Sn5Si3 (P-4m2) by MACE-MPA-0 (machine-learned potential) → ΔHf 0.12 eV per atom
Ca4SnGeTe6 (C2/m) by revTPSS → calculated direct band gap 1.254 eV
SrFeBi2O6 (R3), +2% uniaxial strain along [0001] by MS1 → calculated band gap 0.00 eV
Sn4HgSeTe4 (I4mm), +3% shear deformation between [110] and [001] by hybrid DFT (HSE06) → calculated band gap 0.00 eV
BiSbSe4 (C2/m) by rev-vdW-DF2 → volume per atom 26.9 Å³ per atom
Ga7N3As4 (R3m) by hybrid DFT (HSE06) → calculated band gap 0.00 eV
Pb3CdSe4 (Amm2), at 3 gigapascals by hybrid DFT (HSE06) → calculated band gap 0.71 eV
Cd5Zn2S6Se (R3m), under uniaxial strain of -3% in the [0001] direction, other dimensions fixed by DFT (r2SCAN) → conduction-band effective mass 0.16 m₀
NbPt4Se8Te2 (P3m1), at 0.5 gigapascals by r2SCAN+D3(BJ) → lattice parameter along the a axis 3.732 angstrom, c 27.45 angstrom, ρ_calc 8.829 g/cm³, ⟨dNN⟩ 2.558 angstrom, d_min(Pt–first shell) 2.508 angstrom, distance from Pt to its farthest first-shell neighbor 2.617 angstrom
Ta2NbC3 (Cmmm) by DFT (r2SCAN) → volume per atom 11.2 Å³ per atom
W4AuGeC2 (P-6m2) by hybrid DFT (HSE06) → calculated band gap 0.00 eV
K2AuCuTe2 (C2/m) by DFT-LDA (remark: doubtful) → conduction-band effective mass 0.26 m₀
Hf2TiW3C2 (P3m1) by DFT (r2SCAN) → calculated band gap 0.00 eV
Zr3S3Se2Te (P3m1), -1.6% biaxial strain in the (0001) plane by vdW-DF-C09 → density of electronic states g(E) within roughly 0.2 eV on either side of the Fermi level 0.208 states/eV per atom
FeCo4Ni8 (C2/m), at 8 gigapascals by DFT (PBEsol) → magnetization M 1.08 Bohr magnetons per atom
C10H3Br2Cl2IN2 (P1), at 1 gigapascals by HSE06+D3 → calculated direct band gap 4.100 eV
Ga2B5As2Sb5 (R3m) by DFT (r2SCAN) → ρ_calc 5.765 g/cm³, ⟨dNN⟩ 2.275 angstrom, lattice parameter along the a axis 3.779 angstrom, c 66.53 angstrom, average nearest-neighbor distance at the 4-coordinate B site 2.277 angstrom
Rb2TaBr6 (Fm-3m) by PET-MAD-S 1.6 (machine-learned potential) → volume per atom 32.9 Å³ per atom
W2IrRh3Al2 (Cmcm) by PET-OMAD-S (machine-learned potential) → GH 135.4 GPa, Young's modulus (Voigt–Reuss–Hill average) 343.3 GPa, highest Γ-point phonon frequency of the simulation cell 402.9 cm⁻¹, ΔE vs. I4mm order -0.396 meV per atom, Poisson's ratio (Hill) 0.268, longitudinal wave velocity of the polycrystalline aggregate 5.558 km/s
TlAlPAs (Pmm2) by hybrid DFT (HSE06) → calculated band gap 0.69 eV
Zr4SnS10 (C2/m) by r2SCAN+D3(BJ) → ρ_calc 3.895 g/cm³, ⟨dNN⟩ 2.545 angstrom, lattice parameter along the a axis 13.32 angstrom, lattice constant b 3.664 angstrom, c 14.08 angstrom, β (conventional cell) 93.49 °
Hf3NbC2Si2 (P3m1), +4.5% uniaxial strain along [1-100] by MS2 → density of electronic states g(E) within roughly 0.2 eV on either side of the Fermi level 0.403 states/eV per atom
Fe5Co6Ga (Cmmm), +0.75% shear deformation between [001] and [010] by hybrid DFT (HSE06) → density of electronic states g(E) within roughly 0.4 eV on either side of the Fermi level 0.135 states/eV per atom, spin polarisation of the electronic states near the Fermi level 80.05 %, largest single-site spin moment (m_max) 3.246 Bohr magnetons
HfZrV6Ge4 (Amm2) by PET-OMat-S (machine-learned potential) → GH 62.20 GPa, Young's modulus (Voigt–Reuss–Hill average) 164.7 GPa, Poisson's ratio (Hill) 0.324, longitudinal wave velocity of the polycrystalline aggregate 5.568 km/s, S-wave velocity of the polycrystalline material 2.842 km/s, Debye temperature from elastic constants 379.8 K